Task: estimate the PBE0-D3(BJ)/SMD//B3LYP-D4 result for the aqueous cleavage of the In-O bond of In(OH)2(H2O)-OSi(OH)3 (a cluster model of a silicate of In) by acid hydrolysis with H3O⁺ (hydrolysis in 1 M etchant with 3 extra explicit solvent waters) (remark: this method missed its lab check; the change with temperature is unreliable; the metal has fewer neighbors than in many solids, so may react far more easily than its film; the metal may hold too few waters; ωB97M-V's barriers on metals are below measured ones; forms with a further bridge, which can be much lower, were left out).
Answer: log10 of the Eyring rate per bond in s⁻¹ (80 °C, 1 mol/L of etchant) 7.3 and log10 of the Eyring rate per bond in s⁻¹ (160 °C, 1 mol/L of etchant) 8.2

Task: estimate the ωB97M-V/C-PCM//B3LYP-D4 result for OH⁻ attack on SiCl₃-Cl in water leading to Si–Cl cleavage (3 additional explicit H₂O, etchant at 1 mol L⁻¹, associative reaction path) (remark: this method missed its lab check; the change with temperature is unreliable).
Answer: log10 of the Eyring rate per bond in s⁻¹ (80 °C, 1 mol/L of etchant) 4.2

Task: estimate the PBE0-D3(BJ)/SMD//B3LYP-D4 result for the aqueous cleavage of the Si-O bond of Si(OH)3-OSiH3 (a cluster model of SiO2) by OH⁻ (no further explicit waters, etchant at 1 mol/L, associative path) (remark: this method missed its lab check; the change with temperature is unreliable; with so few waters the separated reactants lie too high, so the etchant seems too reactive).
Answer: log10 of the Eyring rate per bond in s⁻¹ (80 °C, 1 mol/L of etchant) 4.0

Task: estimate the ωB97M-V/C-PCM//B3LYP-D4 result for the aqueous oxidation of the Si-Si bond of SiH2-SiH2 in the ring SiH2(SiH2)3 (a cluster model of amorphous silicon) by HO2⁻ (with 3 extra water molecules treated explicitly, 1 mol L⁻¹ etchant, oxidation via a multistep mechanism) (remark: this method missed its lab check; the change with temperature is unreliable).
Answer: log10 of the Eyring rate per bond in s⁻¹ (80 °C, 1 mol/L of etchant) 6.5

Q: What does r²SCAN-D4/SMD//B3LYP-D4 give for the cleavage of the Ge–Si bond by aqueous F⁻ in the GeH(OH)₂-SiH₃ cluster model of SiGe (3 additional explicit H₂O, etchant at 1 mol L⁻¹, associative reaction path) (remark: this method missed its lab check; the change with temperature is unreliable; ωB97M-V's barriers for Ge and SiGe are far above those from measured etch rates)?
A: The log10 of the Eyring rate per bond in s⁻¹ (80 °C, 1 mol/L of etchant) is -7.1.

Task: estimate the ωB97M-V/C-PCM//B3LYP-D4 result for the aqueous oxidation of the Si-Si bond of Si(SiH3)(OH)2-SiH3 (a cluster model of silicon) by H2O2 with F⁻ (stepwise oxidation mechanism, with 3 additional explicit waters, etchant as a preformed complex at 1 M) (remark: this method missed its lab check; the change with temperature is unreliable).
Answer: log10 of the Eyring rate per bond in s⁻¹ (80 °C, 1 mol/L of preassociated etchant) 4.1

Q: What does ωB97M-V/C-PCM//B3LYP-D4 give for the H₃PO₄-assisted Si(NH₂)₃-NHSiH₃ + H2O reaction (aqueous Si–N cleavage, silicon nitride cluster model) (3 additional explicit H₂O, etchant at 1 mol L⁻¹, associative reaction path) (remark: this method missed its lab check; the change with temperature is unreliable; probably overstates the barrier, as another protonated group would leave first; ωB97M-V's Si-N barriers are far below those from measured etch rates)?
A: The log10 of the Eyring rate per bond in s⁻¹ (80 °C, 1 mol/L of etchant) is 1.9 and the log10 of the Eyring rate per bond in s⁻¹ (160 °C, 1 mol/L of etchant) is 3.8.

Task: estimate the LC-ωPBE-D3(BJ)/SMD//B3LYP-D4 result for the cleavage of the Ge–Ge bond in the Ge cluster model Ge(GeH₃)₂(OH)-GeH₃ by aqueous HF₂⁻ (extra explicit H2O: 3, etchant: 1 mol/L, pathway: direct, no adduct) (remark: this method missed its lab check; the change with temperature is unreliable; ωB97M-V's barriers for Ge and SiGe are far above those from measured etch rates).
Answer: log10 of the Eyring rate per bond in s⁻¹ (80 °C, 1 mol/L of etchant) -10.5

Task: estimate the LC-ωPBE-D3(BJ)/SMD//B3LYP-D4 result for Ge cluster model GeF₃-GeH₃ undergoing Ge-Ge oxidation by peroxyacetic acid in water (with 3 extra water molecules treated explicitly, 1 mol L⁻¹ etchant, oxidation via a multistep mechanism) (remark: this method missed its lab check; the change with temperature is unreliable; B3LYP-D4 and ωB97M-V disagree, so the saddle may be misplaced; ωB97M-V's barriers for Ge and SiGe are far above those from measured etch rates).
Answer: log10 of the Eyring rate per bond in s⁻¹ (80 °C, 1 mol/L of etchant) -5.4

Q: What does PBE0-D3(BJ)/SMD//B3LYP-D4 give for the cleavage of the Zr–O bond by aqueous Cl⁻ in the Zr(OH)₃-OZr(OH)₃ cluster model of ZrO₂ (3 extra explicit H2O, [etchant] = 1 M, incoming ligand coordinates to the metal first) (remark: this method missed its lab check; the change with temperature is unreliable; the metal has fewer neighbors than in many solids, so may react far more easily than its film; the metal may hold too few waters; ωB97M-V's barriers on metals are below measured ones; forms with a further bridge, which can be much lower, were left out)?
A: The log10 of the Eyring rate per bond in s⁻¹ (80 °C, 1 mol/L of etchant) is 6.1.

Q: What does ωB97M-V/C-PCM//B3LYP-D4 give for the aqueous cleavage of the Si-N bond of Si(NHSiH3)2(OH)-NHSiH3 (a cluster model of silicon nitride) by NH3 (3 further explicit waters, etchant at 1 mol/L, associative path) (remark: this method missed its lab check; the change with temperature is unreliable; ωB97M-V's Si-N barriers are far below those from measured etch rates)?
A: The log10 of the Eyring rate per bond in s⁻¹ (80 °C, 1 mol/L of etchant) is -4.1.

Task: estimate the r²SCAN-D4/SMD//B3LYP-D4 result for Si–O bond cleavage in Si(OH)₂F-OSiH₃ (a cluster model of SiO₂) by H₂PO₄⁻ in aqueous solution (3 additional explicit H₂O, etchant at 1 mol L⁻¹, associative reaction path) (remark: this method missed its lab check; the change with temperature is unreliable).
Answer: log10 of the Eyring rate per bond in s⁻¹ (80 °C, 1 mol/L of etchant) 5.2 and log10 of the Eyring rate per bond in s⁻¹ (160 °C, 1 mol/L of etchant) 4.7

Q: What does r²SCAN-D4/SMD//B3LYP-D4 give for aqueous F⁻ attack on cluster-modeled low-k organosilicate (Si(CH₃)₃-OH) with Si-O bond rupture (3 additional explicit H₂O, etchant at 1 mol L⁻¹, associative reaction path) (remark: this method missed its lab check; the change with temperature is unreliable)?
A: The log10 of the Eyring rate per bond in s⁻¹ (80 °C, 1 mol/L of etchant) is -1.9.

Task: estimate the r²SCAN-D4/SMD//B3LYP-D4 result for Ge–Ge oxidation in Ge(GeH₃)F₂–GeH₃ (Ge cluster model) by HO₂⁻(aq) (with 3 extra water molecules treated explicitly, 1 mol L⁻¹ etchant, oxidation via a multistep mechanism) (remark: this method missed its lab check; the change with temperature is unreliable; ωB97M-V's barriers for Ge and SiGe are far above those from measured etch rates).
Answer: log10 of the Eyring rate per bond in s⁻¹ (80 °C, 1 mol/L of etchant) 5.7

Task: estimate the PBE0-D3(BJ)/SMD//B3LYP-D4 result for the aqueous oxidation of the Si-Si bond of SiH2-SiH2 in the ring SiH2(SiH2)5 (a cluster model of amorphous silicon) by HO2⁻ (with 3 extra water molecules treated explicitly, 1 mol L⁻¹ etchant, oxidation via a multistep mechanism) (remark: this method missed its lab check; the change with temperature is unreliable).
Answer: log10 of the Eyring rate per bond in s⁻¹ (80 °C, 1 mol/L of etchant) 4.9

Task: estimate the r²SCAN-D4/SMD//B3LYP-D4 result for the aqueous cleavage of the B-O bond of B(OH)2-OSi(OH)3 (a cluster model of borosilicate glass) by H2O2 (keeping its O-O bond) (3 additional explicit H₂O, etchant at 1 mol L⁻¹, associative reaction path) (remark: this method missed its lab check; the change with temperature is unreliable).
Answer: log10 of the Eyring rate per bond in s⁻¹ (80 °C, 1 mol/L of etchant) 4.1

Task: estimate the ωB97M-V/C-PCM//B3LYP-D4 result for HF₂⁻-mediated Si–O bond breaking with NH₄⁺ participation in the SiO₂ model compound Si(OSiH₃)F₂-OSiH₃ in water (with 3 extra water molecules treated explicitly, 1 mol L⁻¹ preassembled etchant, via an associative pathway) (remark: this method missed its lab check; the change with temperature is unreliable).
Answer: log10 of the Eyring rate per bond in s⁻¹ (80 °C, 1 mol/L of preassociated etchant) 5.0

Q: What does ωB97M-V/C-PCM//B3LYP-D4 give for the reaction of Sn(OH)₃-NHSn(OH)₃ (a model cluster for the oxidized tin nitride surface) with H₂O₂ in water that breaks the Sn–N bond without O–O cleavage (3 extra explicit H2O, [etchant] = 1 M, incoming ligand coordinates to the metal first) (remark: this method missed its lab check; the change with temperature is unreliable; a lower path may exist; the metal has fewer neighbors than in many solids, so may react far more easily than its film; the metal may hold too few waters; ωB97M-V's barriers on metals are below measured ones; forms with a further bridge, which can be much lower, were left out)?
A: The log10 of the Eyring rate per bond in s⁻¹ (80 °C, 1 mol/L of etchant) is -2.0.

Q: What does ωB97M-V/C-PCM//B3LYP-D4 give for H₂O₂-mediated Ga–O bond scission in the Ga₂O₃ model cluster Ga(OH)₂(H₂O)-OGa(OH)₂(H₂O) in water without cleavage of the etchant's O–O bond (3 extra explicit H2O, [etchant] = 1 M, incoming ligand coordinates to the metal first) (remark: this method missed its lab check; the change with temperature is unreliable; the metal has fewer neighbors than in many solids, so may react far more easily than its film; the metal may hold too few waters; ωB97M-V's barriers on metals are below measured ones; forms with a further bridge, which can be much lower, were left out)?
A: The log10 of the Eyring rate per bond in s⁻¹ (80 °C, 1 mol/L of etchant) is 7.6.

Q: What does PBE0-D3(BJ)/SMD//B3LYP-D4 give for silicon–carbon bond cleavage by the F⁻ ion in water for SiC or SiCO modeled as the cluster Si(OH)₂F-CH₂SiH₃ (3 additional explicit H₂O, etchant at 1 mol L⁻¹, associative reaction path) (remark: this method missed its lab check; the change with temperature is unreliable)?
A: The log10 of the Eyring rate per bond in s⁻¹ (80 °C, 1 mol/L of etchant) is -9.8.

Q: What does ωB97M-V/C-PCM//B3LYP-D4 give for the Si(OH)₃-SiH₃ + HO₂⁻ reaction in water (Si–Si bond oxidation, silicon cluster model) (additional explicit waters: none, etchant: 1 mol/L, oxidation mechanism: stepwise) (remark: this method missed its lab check; the change with temperature is unreliable; with so few waters the separated reactants lie too high, so the etchant seems too reactive)?
A: The log10 of the Eyring rate per bond in s⁻¹ (80 °C, 1 mol/L of etchant) is 8.3.

Q: What does LC-ωPBE-D3(BJ)/SMD//B3LYP-D4 give for the H₃PO₄-assisted Si(OH)₃-NHSiH₃ + H2O reaction (aqueous Si–N cleavage, silicon nitride cluster model) (3 additional explicit H₂O, etchant at 1 mol L⁻¹, associative reaction path) (remark: this method missed its lab check; the change with temperature is unreliable; ωB97M-V's Si-N barriers are far below those from measured etch rates)?
A: The log10 of the Eyring rate per bond in s⁻¹ (80 °C, 1 mol/L of etchant) is 5.0 and the log10 of the Eyring rate per bond in s⁻¹ (160 °C, 1 mol/L of etchant) is 4.4.

Task: estimate the LC-ωPBE-D3(BJ)/SMD//B3LYP-D4 result for water-induced Si–Ge bond scission in aqueous SiHF₂-GeH₃ (a molecular model of SiGe) (associative pathway in pure water, 3 extra explicit H2O) (remark: this method missed its lab check; the change with temperature is unreliable; ωB97M-V's barriers for Ge and SiGe are far above those from measured etch rates).
Answer: log10 of the Eyring rate per bond in s⁻¹ (80 °C, in pure water) -0.4 and log10 of the Eyring rate per bond in s⁻¹ (160 °C, in pure water) 0.7

Task: estimate the PBE0-D3(BJ)/SMD//B3LYP-D4 result for H₃O⁺-promoted hydrolysis of the Si–Cl bond of SiCl(OH)₂-Cl in aqueous acid (3 additional explicit H₂O, etchant at 1 mol L⁻¹, associative reaction path) (remark: this method missed its lab check; the change with temperature is unreliable; probably too high, as the hydronium must stay beside the bond).
Answer: log10 of the Eyring rate per bond in s⁻¹ (80 °C, 1 mol/L of etchant) 0.9 and log10 of the Eyring rate per bond in s⁻¹ (160 °C, 1 mol/L of etchant) 1.3

Task: estimate the r²SCAN-D4/SMD//B3LYP-D4 result for aqueous-phase oxidative attack of H₂SO₅ on the Ge–Ge bond of a GeH₂(GeH₃)-GeH₃ cluster representing germanium (one-step oxidation mechanism, with 3 additional explicit waters, etchant as a preformed complex at 1 M) (remark: this method missed its lab check; the change with temperature is unreliable; B3LYP-D4 and ωB97M-V disagree, so the saddle may be misplaced; ωB97M-V's barriers for Ge and SiGe are far above those from measured etch rates).
Answer: log10 of the Eyring rate per bond in s⁻¹ (80 °C, 1 mol/L of preassociated etchant) -1.2 and log10 of the Eyring rate per bond in s⁻¹ (130 °C, 1 mol/L of preassociated etchant) -0.5

Q: What does PBE0-D3(BJ)/SMD//B3LYP-D4 give for the aqueous cleavage of the Sc-O bond of Sc(OH)2(H2O)-OSc(OH)2(H2O) (a cluster model of Sc2O3) by HF with H3O⁺ (3 further explicit waters, etchant at 1 mol/L, its parts already together, a path on which the metal first binds the new group) (remark: this method missed its lab check; the change with temperature is unreliable; the metal has fewer neighbors than in many solids, so may react far more easily than its film; the metal may hold too few waters; ωB97M-V's barriers on metals are below measured ones; forms with a further bridge, which can be much lower, were left out)?
A: The log10 of the Eyring rate per bond in s⁻¹ (80 °C, 1 mol/L of preassociated etchant) is 5.3.

Task: estimate the r²SCAN-D4/SMD//B3LYP-D4 result for water-induced Ga–P bond scission in aqueous Ga(OH)₂(H₂O)-PH₂ (a molecular model of GaP) (1 further explicit water, in pure water, hydrolysis) (remark: this method missed its lab check; the change with temperature is unreliable; the metal has fewer neighbors than in many solids, so may react far more easily than its film; the metal may hold too few waters; ωB97M-V's barriers on metals are below measured ones).
Answer: log10 of the Eyring rate per bond in s⁻¹ (80 °C, in pure water) 4.4 and log10 of the Eyring rate per bond in s⁻¹ (160 °C, in pure water) 4.6

Task: estimate the LC-ωPBE-D3(BJ)/SMD//B3LYP-D4 result for the cleavage of the Si–N bond of the silicon nitride cluster model Si(NHSiH₃)(NH₂)₂-NHSiH₃ by HF in aqueous solution (3 additional explicit H₂O, etchant at 1 mol L⁻¹, associative reaction path) (remark: this method missed its lab check; the change with temperature is unreliable; probably overstates the barrier, as another protonated group would leave first; ωB97M-V's Si-N barriers are far below those from measured etch rates).
Answer: log10 of the Eyring rate per bond in s⁻¹ (80 °C, 1 mol/L of etchant) 3.7

Task: estimate the r²SCAN-D4/SMD//B3LYP-D4 result for the reaction of HF₂⁻(aq) with the low-k SiOCH model cluster SiF₃-CH₃ that cleaves the Si–C bond (1 further explicit water, etchant at 1 mol/L, associative path) (remark: this method missed its lab check; the change with temperature is unreliable; B3LYP-D4 and ωB97M-V disagree, so the saddle may be misplaced; with so few waters the separated reactants lie too high, so the etchant seems too reactive).
Answer: log10 of the Eyring rate per bond in s⁻¹ (80 °C, 1 mol/L of etchant) -4.6

Q: What does PBE0-D3(BJ)/SMD//B3LYP-D4 give for acidic Sn–O hydrolysis (cluster: Sn(OH)₃-OSn(OH)₃, model for: SnO₂, etchant: aq. H₃O⁺) (1 further explicit water, etchant at 1 mol/L, hydrolysis) (remark: this method missed its lab check; the change with temperature is unreliable; the metal has fewer neighbors than in many solids, so may react far more easily than its film; the metal may hold too few waters; with so few waters the separated reactants lie too high, so the etchant seems too reactive; ωB97M-V's barriers on metals are below measured ones; forms with a further bridge, which can be much lower, were left out)?
A: The log10 of the Eyring rate per bond in s⁻¹ (80 °C, 1 mol/L of etchant) is 8.0 and the log10 of the Eyring rate per bond in s⁻¹ (160 °C, 1 mol/L of etchant) is 9.0.

Q: What does ωB97M-V/C-PCM//B3LYP-D4 give for the aqueous cleavage of the Si-O bond of SiF3-OSiF3 (a cluster model of SiO2) by acid hydrolysis with H3O⁺ (3 further explicit waters, etchant at 1 mol/L, associative path) (remark: this method missed its lab check; the change with temperature is unreliable; probably too high, as the hydronium must stay beside the bond)?
A: The log10 of the Eyring rate per bond in s⁻¹ (80 °C, 1 mol/L of etchant) is -2.1 and the log10 of the Eyring rate per bond in s⁻¹ (160 °C, 1 mol/L of etchant) is -1.5.

Task: estimate the r²SCAN-D4/SMD//B3LYP-D4 result for the GeH₂(GeH₃)–OH + H₃PO₄ reaction in water (Ge–O cleavage, cluster model of Ge) (3 additional explicit H₂O, etchant at 1 mol L⁻¹, associative reaction path) (remark: this method missed its lab check; the change with temperature is unreliable).
Answer: log10 of the Eyring rate per bond in s⁻¹ (80 °C, 1 mol/L of etchant) 4.8 and log10 of the Eyring rate per bond in s⁻¹ (160 °C, 1 mol/L of etchant) 4.6